## In$_{7}$Sn$_{5}$ (space group #25)
r²SCAN results
unscreened Drude ħω_p: 7.64 eV
smallest principal value of unscreened ħω_p: 7.25 eV
position of the lowest plasmon resonance: 11.93 eV
LSPR quality factor −ε′/ε″ (λ = 633 nm): 1.9
total solar absorptance of an opaque surface: 12 %
T$_{vis}$ of a 10 nm film: 12 %

## La4Ag2N (space group I4/mmm)
r²SCAN results
unscreened Drude ħω_p: 2.97 eV
smallest principal value of unscreened ħω_p: 1.98 eV
position of the lowest plasmon resonance: 10.69 eV
LSPR quality factor −ε′/ε″ (λ = 633 nm): 0.29
total solar absorptance of an opaque surface: 46 %
T$_{vis}$ of a 10 nm film: 36 %